Formula & Case & Theory & Remark & Result \\
\hline
a free-standing (001) film of 6 cation layers cut from polar orthorhombic (Pca21) ZrO2 & polar axis c, at -1.5% biaxial strain, with 1 × (OH⁻ added on the positive face and H⁺ added on the negative face) per 26 Å² cell & r2SCAN+rVV10 & not checked against measurements & mean M–(μ_2-O) bond distance on the face with negative bound charge 2.01 Å; ⟨q_Bader⟩ of O bound to 2 cations at the P− face -1.24 e; mean M–(μ_3-O) bond distance on the face with negative bound charge 2.16 Å; ⟨q_Bader⟩ of O bound to 3 cations at the P− face -1.35 e; mean metal–OH distance for OH bonded to 2 metal atoms at the negative polar face 2.19 Å; mean Bader charge on OH bonded to 2 cations at the negative polar face -0.69 e \\
wurtzite ZnO with Mg on 33.3% of the cation sites & (0001) film at 0% biaxial strain, one quasi-random Zn32Mg16O48 cell, single domain & DFT (r2SCAN) & the same calculation in r2SCAN+rVV10 missed its lab check & d33,f along the film normal 7.05 pm/V \\
Σ43 (335)[1-10] symmetric tilt grain boundary in fcc Rh & - & DFT (PBEsol) & the same calculation in r2SCAN missed its lab check; a lower structure may exist; may depend on the cell's size & specific grain boundary energy 1.332 J/m2 \\
the reaction Ti(N(CH3)2)2Cl* + AlH(CH3)2Cl* → TiH(N(CH3)2)2Cl* + Al(CH3)2Cl* on Al-terminated γ-TiAl(110) & - & harmonic transition-state theory on optB88-vdW//rev-vdW-DF2 & the same calculation in rev-vdW-DF2 missed its lab check on barriers; the barrier may be far too high, as the path may not begin at the reactant's lowest pose & log10 of the reverse reaction rate per site in s⁻¹ at unit coverages and 300 °C 2.2 \\